Calculated properties

compound; symmetry; case; functional; remark; result
Nb4ZnC2P; P-6m2; neutral vacant P site, supercell size: 32 atoms, reference: pure elements; r²SCAN+SOC; doubtful: it includes the strain energy of another functional's geometry; defect formation enthalpy ΔHf 2.99 eV
LaIn2ScO6; P1; -; DFT (r2SCAN); -; electron effective mass 0.38 m_0
MnP-type palladium monosilicide; Pnma; -; DFT (r2SCAN); -; density of states N(E) averaged over approximately EF ± 0.4 eV 0.265 states/eV per atom
Pt4CuGa (100) surface; C2/m; 11.0 Å thick film; PET-MAD-S 1.6 (machine-learned potential); -; surface energy γ 1.66 J m-2
Pb2CdSnTe4 (110) surface; P4mm; 6.3 Å thick film; DFT (LDA); -; electron affinity (EA) 4.42 eV
PdSe2 (palladium diselenide); Pa-3; -; DFT (LDA); -; density of states N(E) averaged over approximately EF ± 0.4 eV 0.598 states/eV per atom
CoAgAl; I4mm; -; DFT (r2SCAN); -; "density of states N(E) averaged over approximately EF ± 0.2 eV 0.447 states/eV per atom; mean magnitude of the group velocity on the Fermi surface 4.683 10⁵ m/s"
MgTiAuAg (110) surface; F-43m; 4.6 Å thick film; r²SCAN+rVV10; -; density of states N(E) averaged over approximately EF ± 0.2 eV 0.883 states/eV per atom
Ti2WMoC4 (11-20) surface; R3m; 6.1 Å thick film; DFT (PBEsol); -; work function 4.23 eV
Mg2Y3Sc; -; (101)-oriented film, ~14 Å thick ({301} of the parent tetragonal lattice), outermost Mg replaced by In; DFT (r2SCAN); -; work function 3.55 eV
Zr4AlGe7; C2; neutral vacant Ge site (site 1 of 5), 48-atom supercell; DFT (LDA); -; density of states N(E) averaged over approximately EF ± 0.4 eV 0.307 states/eV per atom
Sc2In3GaN6; C2/m; -; EV93; -; electron effective mass 0.11 m_0